First-principles data

When Cs$_3$ReO$_4$ (I-42m) is calculated with MACE-MPA-0+D3(BJ) (machine-learned potential) (remark: doubtful: it relaxed to a cell whose proportions differ from the given one's by over 8%), the shear modulus (Hill average) is 8.33 GPa, the Young's modulus (Hill average) is 22.86 GPa, the elastic constant C11 is 61.54 GPa, the elastic constant C12 is 25.34 GPa, the elastic constant C13 is 23.43 GPa and the elastic constant C33 is 27.57 GPa.

We ran SevenNet-0 (machine-learned potential) on Co$_3$Cu$_5$ (Pmm2) and found that its shear modulus (Hill average) is 41.36 GPa, its Young's modulus (Hill average) is 113.5 GPa, its Poisson's ratio (Hill average) is 0.372, its longitudinal speed of sound in a polycrystal is 4.762 km/s, its transverse speed of sound in a polycrystal is 2.151 km/s and its elastic Debye temperature is 320.1 K.

When CdHgZn$_2$Te$_4$ (Pm) is calculated with r²SCAN, the shear modulus (Hill average) is 18.95 GPa, the Young's modulus (Hill average) is 49.78 GPa, the Poisson's ratio (Hill average) is 0.313, the longitudinal speed of sound in a polycrystal is 3.333 km/s and the transverse speed of sound in a polycrystal is 1.738 km/s.

We ran SevenNet-l3i5 (machine-learned potential) on Hf2V3N5 (P-6m2) and found that its shear modulus (Hill average) is 91.39 GPa, its Young's modulus (Hill average) is 247.8 GPa, its elastic constant C11 is 388.9 GPa, its elastic constant C12 is 227.6 GPa, its elastic constant C13 is 188.7 GPa and its elastic constant C33 is 632.5 GPa.

We ran optPBE-vdW on Zn2SiSe4 (Fd-3m) and found that its shear modulus (Hill average) is 17.87 GPa, its Young's modulus (Hill average) is 48.94 GPa, its elastic constant C11 is 72.33 GPa, its elastic constant C12 is 57.40 GPa, its elastic constant C44 is 31.63 GPa and its Poisson's ratio (Hill average) is 0.369.

When BaAg$_2$Pd (Cmcm) is calculated with PET-OMat-S (machine-learned potential), the shear modulus (Hill average) is 14.93 GPa, the Young's modulus (Hill average) is 38.87 GPa, the Poisson's ratio (Hill average) is 0.302, the longitudinal speed of sound in a polycrystal is 2.663 km/s, the transverse speed of sound in a polycrystal is 1.419 km/s and the elastic Debye temperature is 159.9 K.

When Y$_3$Sb$_2$Se (Immm) is calculated with PET-OMAD-S (machine-learned potential), the shear modulus (Hill average) is 33.33 GPa, the Young's modulus (Hill average) is 86.11 GPa, the Poisson's ratio (Hill average) is 0.292, the longitudinal speed of sound in a polycrystal is 4.312 km/s, the transverse speed of sound in a polycrystal is 2.338 km/s and the elastic Debye temperature is 259.7 K.

When ordered YTe$_{0.5}$S$_{0.5}$ (R3m) is calculated with PET-MAD-S 1.6 (machine-learned potential), the shear modulus (Hill average) is 44.47 GPa, the Young's modulus (Hill average) is 110.8 GPa, the energy relative to the P63/mmc structure is 21.46 meV/atom, the Poisson's ratio (Hill average) is 0.246, the longitudinal speed of sound in a polycrystal is 4.859 km/s and the transverse speed of sound in a polycrystal is 2.821 km/s.

When Fe7Co (R-3m) is calculated with EAM (force field), the shear modulus (Hill average) is 78.27 GPa, the Young's modulus (Hill average) is 204.4 GPa, the elastic constant C11 is 309.5 GPa, the elastic constant C12 is 121.7 GPa, the elastic constant C13 is 94.39 GPa and the elastic constant C33 is 336.4 GPa.

We ran LDA on CaLaPTe (R3m) and found that its shear modulus (Hill average) is 36.03 GPa, its Young's modulus (Hill average) is 89.78 GPa, its elastic constant C11 is 107.8 GPa, its elastic constant C12 is 32.35 GPa and its elastic constant C13 is 39.86 GPa.

We ran MACE-MPA-0 (machine-learned potential) on zinc metasilicate (R3c) and found that its shear modulus (Hill average) is 125.8 GPa, its Young's modulus (Hill average) is 318.0 GPa, its elastic constant C11 is 451.5 GPa, its elastic constant C12 is 181.1 GPa, its elastic constant C13 is 106.8 GPa and its elastic constant C33 is 357.2 GPa.

When CdGaSbSe (R3m) is calculated with vdW-DF2, the shear modulus (Hill average) is 18.09 GPa, the Young's modulus (Hill average) is 46.26 GPa, the elastic constant C11 is 61.49 GPa, the elastic constant C12 is 21.59 GPa, the elastic constant C13 is 18.95 GPa and the elastic constant C33 is 72.37 GPa.

We ran PET-OMAD-S (machine-learned potential) on ZrAl6 (C2/m) (remark: doubtful: the cell is unstable against strain in DFT) and found that its shear modulus (Hill average) is 13.94 GPa, its Young's modulus (Hill average) is 39.21 GPa, its Poisson's ratio (Hill average) is 0.406, its longitudinal speed of sound in a polycrystal is 5.042 km/s, its transverse speed of sound in a polycrystal is 2.004 km/s and its elastic Debye temperature is 261.4 K.

When Zr4NiPt3Ge4 (Pm) is calculated with PET-OMat-S (machine-learned potential), the shear modulus (Hill average) is 73.43 GPa, the Young's modulus (Hill average) is 191.1 GPa, the Poisson's ratio (Hill average) is 0.301, the longitudinal speed of sound in a polycrystal is 4.941 km/s, the transverse speed of sound in a polycrystal is 2.637 km/s and the elastic Debye temperature is 340.9 K.

When Cr$_3$Pd (Pm-3n) is calculated with PBEsol, the shear modulus (Hill average) is 68.46 GPa, the Young's modulus (Hill average) is 188.8 GPa, the elastic constant C11 is 432.8 GPa, the elastic constant C12 is 174.4 GPa, the elastic constant C44 is 43.46 GPa and the Poisson's ratio (Hill average) is 0.379.

We ran SevenNet-l3i5 (machine-learned potential) on LaAuCu$_2$ (Amm2) and found that its shear modulus (Hill average) is 20.91 GPa, its Young's modulus (Hill average) is 57.96 GPa, its Poisson's ratio (Hill average) is 0.386, its longitudinal speed of sound in a polycrystal is 3.367 km/s, its transverse speed of sound in a polycrystal is 1.453 km/s and its elastic Debye temperature is 181.9 K.

We ran PET-OMat-S (machine-learned potential) on Nb$_6$WFe (Amm2) and found that its shear modulus (Hill average) is 37.83 GPa, its Young's modulus (Hill average) is 106.2 GPa, its Poisson's ratio (Hill average) is 0.404, its longitudinal speed of sound in a polycrystal is 4.919 km/s, its transverse speed of sound in a polycrystal is 1.976 km/s and its elastic Debye temperature is 258.7 K.

When Cd5Mg3S7Te (Cm) is calculated with PET-OMat-S (machine-learned potential), the shear modulus (Hill average) is 17.09 GPa, the Young's modulus (Hill average) is 46.03 GPa, the Poisson's ratio (Hill average) is 0.347, the longitudinal speed of sound in a polycrystal is 4.309 km/s, the transverse speed of sound in a polycrystal is 2.087 km/s and the elastic Debye temperature is 235.4 K.

We ran rigid-ion Morse (force field) on barium stannate (R-3) and found that its shear modulus (Hill average) is 44.00 GPa, its Young's modulus (Hill average) is 115.2 GPa, its elastic constant C11 is 179.7 GPa, its elastic constant C12 is 83.62 GPa, its elastic constant C13 is 59.85 GPa and its elastic constant C33 is 146.6 GPa. In experiments on BaSnO3 (Pm-3m), the shear modulus is 99.9 GPa (ceramic, 298 K, 95% dense) and the Young's modulus is 244 GPa (ceramic, 298 K, 95% dense).

We ran r2SCAN+D3(BJ) on PdS$_2$Br$_6$ (P-1) and found that its shear modulus (Hill average) is 5.83 GPa, its Young's modulus (Hill average) is 15.38 GPa and its Poisson's ratio (Hill average) is 0.319.

When Sb$_4$Te$_2$S (R-3m) is calculated with PET-OMat-S+D3(BJ) (machine-learned potential) (remark: doubtful: it relaxed to a cell whose proportions differ from the given one's by over 8%), the shear modulus (Hill average) is 17.33 GPa, the Young's modulus (Hill average) is 45.33 GPa, the elastic constant C11 is 71.09 GPa, the elastic constant C12 is 27.46 GPa, the elastic constant C13 is 32.59 GPa and the elastic constant C33 is 40.30 GPa.

We ran PET-OMat-S (machine-learned potential) on Au$_4$Ni$_2$Li$_3$ (C2/m) and found that its shear modulus (Hill average) is 31.93 GPa, its Young's modulus (Hill average) is 85.85 GPa, its Poisson's ratio (Hill average) is 0.344, its longitudinal speed of sound in a polycrystal is 3.395 km/s, its transverse speed of sound in a polycrystal is 1.655 km/s and its elastic Debye temperature is 226.2 K.

We ran PET-OMat-S (machine-learned potential) on Y3Cd4Al2 (C2/m) and found that its shear modulus (Hill average) is 39.03 GPa, its Young's modulus (Hill average) is 96.94 GPa, its Poisson's ratio (Hill average) is 0.242, its longitudinal speed of sound in a polycrystal is 4.367 km/s, its transverse speed of sound in a polycrystal is 2.549 km/s and its elastic Debye temperature is 293.2 K.

We ran PET-OMat-S (machine-learned potential) on CrCu$_2$ (I4/mmm) and found that its shear modulus (Hill average) is 38.81 GPa, its Young's modulus (Hill average) is 104.5 GPa, its highest zone-centre vibration of the computed cell is 240.3 cm⁻¹ and its Poisson's ratio (Hill average) is 0.346.